Simulation summary

Q: What does HISS give for C1 N1 Nb1 Zr1 (space group Pmm2)?
A: The DOS near E$_{F}$ (about ±0.4 eV) is 0.240 states/eV per atom.

Task: estimate the WC result for a neutral Nb-on-Cr antisite (site 2 of 2) in NbMoCr2N2 (space group P4mm) (24-atom cell).
Answer: DOS near E$_{F}$ (about ±0.4 eV) 0.466 states/eV per atom

Q: What does vdW-DF give for Al1 Mn1 Ni1 Ru1 (space group F-43m)?
A: The DOS near E$_{F}$ (about ±0.4 eV) is 0.671 states/eV per atom, the spin polarisation near the Fermi level is 64.36 % and the largest atomic spin magnetic moment is 3.237 Bohr magnetons.

Q: What does DFT-PBEsol give for Au2 Bi3 (space group P6$_{3}$/mmc)?
A: The DOS near E$_{F}$ (about ±0.4 eV) is 0.389 states/eV per atom.

Q: What does DFT-PBEsol give for a neutral Te monovacancy (V$_{\mathrm{Te}}$) in As1 Te2 Y3 (space group P-3m1) (54-atom host supercell)?
A: The DOS near E$_{F}$ (about ±0.4 eV) is 0.477 states/eV per atom.

Task: estimate the r2SCAN+D3(BJ) result for Ta2TiPt2Se10 (space group Cm).
Answer: DOS near E$_{F}$ (about ±0.4 eV) 0.311 states/eV per atom

Task: estimate the WC result for Al1 Cu2 Ga1 Pd2 Zr2 (space group P-4m2).
Answer: DOS near E$_{F}$ (about ±0.4 eV) 0.412 states/eV per atom

Task: estimate the DFT (LDA) result for Sb3 Sn4 Te1 (space group Cmmm).
Answer: DOS near E$_{F}$ (about ±0.4 eV) 0.496 states/eV per atom

Q: What does DFT (LDA) give for ScAu5 (space group P-62m)?
A: The DOS near E$_{F}$ (about ±0.4 eV) is 0.503 states/eV per atom.

Q: What does GAM give for Ba4CuPt7 (space group P2/m) (far pair)?
A: The DOS near E$_{F}$ (about ±0.4 eV) is 0.430 states/eV per atom.

Q: What does DFT (LDA) give for Zr4NbC5 (space group I4/mmm)?
A: The DOS near E$_{F}$ (about ±0.4 eV) is 0.231 states/eV per atom.

Q: What does HSE12s give for a Mo-for-vanadium substitution (Mo$_{\mathrm{V}}$) in C1 Nb1 Sn1 V1 (space group P-3m1) (1-in-8 replacement)?
A: The DOS near E$_{F}$ (about ±0.4 eV) is 0.457 states/eV per atom.